{"formula": "the first intermediate in the aqueous cleavage of the Ge-Ge bond of Ge(GeH3)F2-GeH3 (a cluster model of germanium) by HF2⁻", "case": "3 further explicit waters, etchant at 1 mol/L, associative path; at this point: adduct", "xc": "ωB97M-V/SMD//B3LYP-D4", "Ge-Ge Wiberg bond order (bond to the leaving group)": 0.93, "intrinsic atomic orbital charge on the central Ge [e]": 1.02, "intrinsic atomic orbital charge on the leaving Ge [e]": 0.25}
{"formula": "first intermediate in the aqueous cleavage of the Ge-Ge bond of Ge(GeH3)2(OH)-GeH3 (a cluster model of germanium) by OH⁻", "case": "3 further explicit waters, etchant at 1 mol/L, associative path; at this point: adduct", "xc": "ωB97M-V/SMD//B3LYP-D4", "Ge-Ge Wiberg bond order (bond to the leaving group)": 0.95, "intrinsic atomic orbital charge on the central Ge [e]": 0.46, "intrinsic atomic orbital charge on the leaving Ge [e]": 0.24}